According to r2SCAN+D3(BJ), the (100) surface of Y₄SiAs₂Se [I4̄m2, No. 119] (11.5 Å film) has a density of states within about 0.2 eV of the Fermi level of 0.113 states/eV per atom.
According to DFT (LDA), the (001) surface of YLa₄Se₅ [I4/m, No. 87] (6.0 Å film) has a density of states within about 0.2 eV of the Fermi level of 0.428 states/eV per atom.
At the DFT (r2SCAN) level, the (111) surface of Rh₆Ti₂B [Fm3̄m, No. 225] (13.5 Å film) shows a density of states within about 0.2 eV of the Fermi level of 0.777 states/eV per atom.
According to DFT (LDA), the (001) surface of MoZr₂Ge₆ [C222, No. 21] (20.6 Å film) (remark: doubtful) has a density of states within about 0.2 eV of the Fermi level of 0.420 states/eV per atom.
According to PBEsol+SOC, the (100) surface of ScY₄La₄ [I4/mmm, No. 139] (10.6 Å film) has a density of states within about 0.2 eV of the Fermi level of 1.863 states/eV per atom.
At the DFT-PBEsol level, Ag₄RhSc₅ [P4/mmm, No. 123] (remark: doubtful) shows a density of states within about 0.2 eV of the Fermi level of 0.849 states/eV per atom.
At the DFT (LDA) level, the (010) surface of WTi2VC4 [C2/m] (7.5 Å film) shows a density of states within about 0.2 eV of the Fermi level of 0.463 states/eV per atom.
At the DFT (r2SCAN) level, the (0001) surface of AgPd₂Sc₄ [R3̄m, No. 166] (14.8 Å film) shows a density of states within about 0.2 eV of the Fermi level of 0.879 states/eV per atom.
At the DFT (LDA) level, a thin film exposing the (110) face of RuZr₃O (about 9 Å thick (on the ordered crystal's own axes)) shows a density of states within about 0.2 eV of the Fermi level of 0.779 states/eV per atom.
At the SOGGA level, the (110) surface of AlFeMnW [F4̄3m, No. 216] (4.1 Å film) shows a density of states within about 0.2 eV of the Fermi level of 1.153 states/eV per atom, a spin polarisation near the Fermi level of -17.30 % and a largest spin moment on one atom of 1.765 μB.
At the vdW-DF-cx level, Mg2Ga2Al3 [C2/m] shows a density of states within about 0.2 eV of the Fermi level of 0.288 states/eV per atom.
According to DFT-PBEsol, Sn₃Ge₅C₂ [Imm2, No. 44] has a density of states within about 0.2 eV of the Fermi level of 0.175 states/eV per atom.
At the HISS level, Au₄NiY₅ [P4/mmm, No. 123] shows a density of states within about 0.2 eV of the Fermi level of 0.484 states/eV per atom.
According to hybrid DFT (HSE06), the (101̄0) surface of InPd₄Sc₂Y [R3̄m, No. 166] (4.0 Å film) has a density of states within about 0.2 eV of the Fermi level of 0.508 states/eV per atom.
At the vdW-DF level, a thin film exposing the (110) face of Au₄ScCa (about 10 Å thick) shows a density of states within about 0.2 eV of the Fermi level of 0.575 states/eV per atom.
At the DFT (r2SCAN) level, the (001) surface of Ni₅Pt₆Mn [P2/m, No. 10] (12.9 Å film) shows a density of states within about 0.2 eV of the Fermi level of 0.839 states/eV per atom, a spin polarisation near the Fermi level of -51.70 % and a largest spin moment on one atom of 3.870 μB.
According to DFT-PBEsol, the (11-20) surface of V2ZnN [R-3m] (8.6 Å film) has a density of states within about 0.2 eV of the Fermi level of 0.743 states/eV per atom.
According to hybrid DFT (HSE06), TaCo3 [I4/mmm] has a density of states within about 0.2 eV of the Fermi level of 0.305 states/eV per atom, a spin polarisation near the Fermi level of -33.12 % and a largest spin moment on one atom of 1.739 μB.
At the DFT (r2SCAN) level, a thin film exposing the (110) face of BiPdCa (about 7 Å thick, with Y for the outermost Ca) (remark: doubtful) shows a density of states within about 0.2 eV of the Fermi level of 0.714 states/eV per atom.
At the vdW-DF-cx level, the (110) surface of AlNiPdTi [F4̄3m, No. 216] (12.8 Å film) shows a density of states within about 0.2 eV of the Fermi level of 0.764 states/eV per atom.
According to DFT-PBEsol, the (101̄1) surface of In₂Se (indium(I) selenide) [P3̄m1, No. 164] (8.9 Å film) has a density of states within about 0.2 eV of the Fermi level of 0.341 states/eV per atom.
According to DFT (r2SCAN), the (010) surface of InCuY₄ [P2₁/m, No. 11] (7.0 Å film) has a density of states within about 0.2 eV of the Fermi level of 1.113 states/eV per atom.
According to DFT (r2SCAN), the (100) surface of In₇Pd₂Ca [I4/mmm, No. 139] (4.6 Å film) has a density of states within about 0.2 eV of the Fermi level of 0.668 states/eV per atom.
At the PBEsol+SOC level, the (100) surface of AlCo₂Ti [Imm2, No. 44] (4.6 Å film) shows a density of states within about 0.2 eV of the Fermi level of 0.967 states/eV per atom, a largest spin moment on one atom of 0.967 μB and a largest orbital moment on one atom, in size of 0.078 μB.
According to DFT-PBEsol, the (10-10) surface of CoAl6Ge2 [P-62m] (17.2 Å film) has a density of states within about 0.2 eV of the Fermi level of 0.328 states/eV per atom.
At the optB88-vdW level, a (110) film of Zr3Ag5 (about 7 Å thick, with Au for the outermost Ag) shows a density of states within about 0.2 eV of the Fermi level of 0.671 states/eV per atom.
According to BEEF-vdW, the (001) surface of CeAgSi2 [Cmcm] (4.1 Å film) has a density of states within about 0.2 eV of the Fermi level of 2.374 states/eV per atom and a largest spin moment on one atom of 0.020 μB.
At the DFT (r2SCAN) level, W₅As₄ [I4/m, No. 87] shows a density of states within about 0.2 eV of the Fermi level of 0.367 states/eV per atom.
At the hybrid DFT (HSE06) level, a thin film exposing the (001) face of Au₂Ba₃Ge₄ (about 9 Å thick (on the ordered crystal's own axes), with Ca for the outermost Ba) shows a density of states within about 0.2 eV of the Fermi level of 0.530 states/eV per atom.
According to DFT-PBEsol, a thin film exposing the (101̄0) face of CuCoRu (about 9 Å thick) has a density of states within about 0.2 eV of the Fermi level of 1.226 states/eV per atom, a spin polarisation near the Fermi level of -2.66 % and a largest spin moment on one atom of 1.743 μB.
According to DFT (r2SCAN), a thin film exposing the (110) face of Zn₂RuHf₃ (about 9 Å thick, with Mn for the outermost Ru) has a density of states within about 0.2 eV of the Fermi level of 0.842 states/eV per atom.
At the hybrid DFT (HSE06) level, the (112̄0) surface of ZnAg₂Sr [R3̄m, No. 166] (6.8 Å film) shows a density of states within about 0.2 eV of the Fermi level of 0.408 states/eV per atom.